Formula; Symmetry; System; Method; Displacement of P from the lattice site in charge state +5 [Å]
alpha-Ga2O3; R-3c; P on O's site; DD-RSH-CAM; 1.90